DFT results

Task: estimate the r2SCAN result for LaMnCo8Si4 (space group I4/mcm).
Answer: bulk modulus K 185 GPa